Simulation summary

Task: estimate the DFT-HSE06 result for the (110) surface of FeSi (space group Pm-3m) (17.4 Å film).
Answer: near-Fermi-level density of states (DOS, window half-width ≈ 0.2 eV) 0.172 states/eV per atom

Q: What does SOGGA give for the Y₄Al₂O (1 0 0) surface (space group I4/mmm) (11.4 Å thick film)?
A: The near-Fermi-level density of states (DOS, window half-width ≈ 0.2 eV) is 0.858 states/eV per atom.

Q: What does DFT-HSE06 give for the Ni₂AuCu (1 0 0) surface (space group I4̄m2) (5.5 Å thick film)?
A: The near-Fermi-level density of states (DOS, window half-width ≈ 0.2 eV) is 0.278 states/eV per atom and the maximum site-projected spin moment is 1.021 Bohr magnetons.

Q: What does DFT-HSE06 give for CaYCu₂Ge₂ (space group P3̄m1)?
A: The near-Fermi-level density of states (DOS, window half-width ≈ 0.2 eV) is 0.334 states/eV per atom.

Q: What does MS1 give for La₆AuAg₂ (space group P3̄m1)?
A: The near-Fermi-level density of states (DOS, window half-width ≈ 0.2 eV) is 0.900 states/eV per atom.

Q: What does DFT-PBEsol give for the (11-20) surface of Sn2AsTe (space group R3m) (8.2 Å film)?
A: The near-Fermi-level density of states (DOS, window half-width ≈ 0.2 eV) is 0.371 states/eV per atom.

Task: estimate the DFT (LDA) result for Ni₈In (space group I4/mmm).
Answer: near-Fermi-level density of states (DOS, window half-width ≈ 0.2 eV) 1.694 states/eV per atom, spin polarization near EF -62.63 % and maximum site-projected spin moment 0.418 Bohr magnetons

Task: estimate the HISS result for the EuCdSn (101̄0) surface (space group P6₃mc) (16.9 Å thick film) (remark: doubtful).
Answer: near-Fermi-level density of states (DOS, window half-width ≈ 0.2 eV) 0.235 states/eV per atom

Task: estimate the TASK result for the Ag₄Al (1 0 0) surface (space group I4/m) (9.5 Å thick film) (remark: doubtful).
Answer: near-Fermi-level density of states (DOS, window half-width ≈ 0.2 eV) 0.288 states/eV per atom

Task: estimate the PBEsol+U result for SmPtSi (space group I41md).
Answer: near-Fermi-level density of states (DOS, window half-width ≈ 0.2 eV) 1.212 states/eV per atom, spin polarization near EF 53.71 % and maximum site-projected spin moment 5.173 Bohr magnetons

Q: What does WC give for the Mg₃Y₃PtPd₂ (101̄0) surface (space group P6̄2m) (12.6 Å thick film)?
A: The near-Fermi-level density of states (DOS, window half-width ≈ 0.2 eV) is 0.827 states/eV per atom.

Q: What does DFT-HSE06 give for the TiZn (1 0 1) surface (space group P4/mmm) (13.5 Å thick film)?
A: The near-Fermi-level density of states (DOS, window half-width ≈ 0.2 eV) is 0.786 states/eV per atom.

Q: What does DFT-HSE06 give for the (100) surface of MgNiSn2 (space group Cmmm) (11.5 Å film)?
A: The near-Fermi-level density of states (DOS, window half-width ≈ 0.2 eV) is 0.363 states/eV per atom.

Q: What does DFT-HSE06 give for the Ag₇Cu₂ (0 0 1) surface (space group P1̄) (12.0 Å thick film)?
A: The near-Fermi-level density of states (DOS, window half-width ≈ 0.2 eV) is 0.205 states/eV per atom.

Q: What does DFT-HSE06 give for a (001) slab of Au₂Cu (~11 Å thick, outermost Au replaced by Zn)?
A: The near-Fermi-level density of states (DOS, window half-width ≈ 0.2 eV) is 0.249 states/eV per atom.

Q: What does DFT-PBEsol give for PdNiAuIn₂ (space group P3m1)?
A: The near-Fermi-level density of states (DOS, window half-width ≈ 0.2 eV) is 0.446 states/eV per atom, the G_VRH is 33.64 GPa, the polycrystalline Young's modulus (Hill) is 92.50 GPa, the elastic stiffness c11 is 165.1 GPa, the elastic stiffness c12 is 108.8 GPa and the elastic stiffness c13 is 83.41 GPa.

Task: estimate the DFT-r2SCAN result for the (11-20) surface of Co3Ag2Cu2 (space group R3m) (5.2 Å film).
Answer: near-Fermi-level density of states (DOS, window half-width ≈ 0.2 eV) 0.503 states/eV per atom, spin polarization near EF -40.82 % and maximum site-projected spin moment 2.125 Bohr magnetons

Task: estimate the DFT-PBEsol result for the CoIn₂ (1 0 1) surface (space group I4/mcm) (6.3 Å thick film).
Answer: near-Fermi-level density of states (DOS, window half-width ≈ 0.2 eV) 0.753 states/eV per atom and spin polarization near EF -13.14 %

Q: What does mTASK give for the MgZrAl (101̄0) surface (space group P6̄2m) (20.4 Å thick film)?
A: The near-Fermi-level density of states (DOS, window half-width ≈ 0.2 eV) is 0.593 states/eV per atom.

Task: estimate the DFT-HSE06 result for the Hf₆PtSe₂ (101̄0) surface (space group P6̄2m) (19.2 Å thick film).
Answer: near-Fermi-level density of states (DOS, window half-width ≈ 0.2 eV) 0.478 states/eV per atom

Q: What does DFT-PBEsol give for the Y₅Zn (1 1 0) surface (space group P4/mmm) (7.5 Å thick film)?
A: The near-Fermi-level density of states (DOS, window half-width ≈ 0.2 eV) is 1.768 states/eV per atom.

Task: estimate the DFT-PBEsol result for the Ir₅Pd (101̄0) surface (space group P3̄m1) (7.0 Å thick film) (remark: doubtful).
Answer: near-Fermi-level density of states (DOS, window half-width ≈ 0.2 eV) 1.242 states/eV per atom

Task: estimate the HSE12 result for the (100) surface of Ti2Pt3Zn (space group C2/m) (8.2 Å film).
Answer: near-Fermi-level density of states (DOS, window half-width ≈ 0.2 eV) 0.209 states/eV per atom, spin polarization near EF -3.64 % and maximum site-projected spin moment 0.838 Bohr magnetons

Task: estimate the DFT-HSE06 result for a (112̄0) slab of Ta₃TiC₄ (slab thickness ca. 8 Å, Miller indices {110} referred to the underlying cubic lattice).
Answer: near-Fermi-level density of states (DOS, window half-width ≈ 0.2 eV) 0.240 states/eV per atom